GGA-PBEsol run on BaAgZnAs2 in I-4m2, on the lattice of BaCuZnAs2 finished: calculated band gap = 0.00 eV
GGA-PBEsol run on cubic sodium cadmium fluoride Na₂CdF₆ in Fm3̄m, cubic (remark: doubtful: a missing or small moment may come from starting with too little spin, or none) finished: density of states within about 0.2 eV of the Fermi level = 0.772 states/eV per atom
r²SCAN+D3(BJ) run on Li2HfI6 in R-3 (remark: doubtful) finished: lattice constant c = 20.45 Å
r²SCAN+rVV10 run on rhombohedral WSTe in R3m, rhombohedral, at p = 2 GPa finished: volume = 20.8 Å³/atom
GGA-PBEsol run on monoclinic Ti₆Al₃C₂N in Cm, monoclinic, -2.4% isotropic strain within the (010) plane finished: density of states within about 0.4 eV of the Fermi level = 0.432 states/eV per atom, energy relative to the unstrained cell = 16.78 meV/atom, mean in-plane stress, positive in tension = -8.770 GPa
vdW-DF-cx run on monoclinic VSn₃S₅Se₃ in Pm, monoclinic finished: density of states within about 0.4 eV of the Fermi level = 0.319 states/eV per atom, spin polarisation near the Fermi level = 34.14 %, largest spin moment on one atom = 0.661 μB
r2SCAN meta-GGA run on cubic ordered Cd₀.₂₅Zn₀.₇₅Se in P4̄3m, cubic finished: energy of formation = -0.81 eV/atom
GGA-PBEsol run on monoclinic PbCd₂SeS₂ in Cm, monoclinic finished: mean electron mass = 0.48 m_e
PBEsol+DMFT run on monoclinic nickel niobate (NiNb₂O₆) in C2/m, monoclinic finished: largest lasting moment of a d shell in the paramagnet = 1.875 μB, largest instantaneous moment of a d shell = 1.914 μB
revTPSS run on tetragonal intermetallic ScAuGaAl₄ in P4/mmm, tetragonal finished: density of states within about 0.2 eV of the Fermi level = 0.387 states/eV per atom
PET-OMAD-S (machine-learned potential) run on triclinic indium aluminum gallium sulfide In₂AlGaS₄ in P1, triclinic finished: energy of formation = -0.65 eV/atom
OFR2 run on orthorhombic intermetallic CaAuAg in Imm2, orthorhombic finished: volume = 21.9 Å³/atom
r2SCAN meta-GGA run on Al3GaP2As2 in Amm2 finished: longest distance from P to its first shell of neighbours = 2.390 Å
r²SCAN+D3(BJ) run on 1T-Gd₂CCl₂ in P3̄m1, trigonal (remark: without LO-TO splitting) finished: top optical phonon = 509 cm-1
OFR2 run on Sr2Au in Pnnm, +2.4% biaxial strain in the (010) plane finished: density of states within about 0.2 eV of the Fermi level = 0.621 states/eV per atom, energy relative to the unstrained cell = 3.694 meV/atom, mean in-plane stress, positive in tension = 0.629 GPa
GGA-PBEsol run on Y4NbV3Si4 in I-42m (remark: doubtful: two programs disagree under PBEsol) finished: net moment = 0.16 μB/atom
PET-OMAD-S (machine-learned potential) run on rhombohedral ordered Cd₀.₂Zn₀.₈Se in R3m, rhombohedral finished: mean lattice thermal conductivity at 300 K = 6.141 W/(m K), lattice thermal conductivity across the c axis at 300 K = 6.849 W/(m K), mean lattice thermal conductivity at 300 K with a single isotope of each element = 6.321 W/(m K)
r2SCAN meta-GGA run on orthorhombic cesium tetrafluoroaurate (CsAuF₄) in Immm, orthorhombic finished: mean electronic relative permittivity = 2.508, long-wavelength refractive index (mean over directions) = 1.584
mBEEF run on orthorhombic intermetallic Co₄CuAgAl₂ in Cmmm, orthorhombic, +3% isotropic strain within the (001) plane finished: calculated band gap = 0.00 eV
PET-OMat-S (machine-learned potential) run on tetragonal Al₄SnSiSe₂ in I4̄, tetragonal finished: bulk modulus = 50 GPa
LDA (VWN) run on cubic titanium tin oxide Ti₃SnO₈ in P4̄3m, cubic, with the lattice vectors of Zr₃SnO₈ finished: calculated band gap = 1.81 eV
AM05 run on LaCo2Al2B in P4/mmm finished: density of states within about 0.2 eV of the Fermi level = 0.625 states/eV per atom, spin polarisation near the Fermi level = 8.02 %, largest spin moment on one atom = 0.568 μB
GGA-PBEsol run on HgHfPd in P4/nmm, on the lattice of MgHfPd (remark: without LO-TO splitting) finished: top optical phonon = 179 cm-1
DSH run on monoclinic NaYAs₂O₇ in C2, monoclinic, +2% [100] uniaxial strain finished: calculated smallest direct gap = 8.181 eV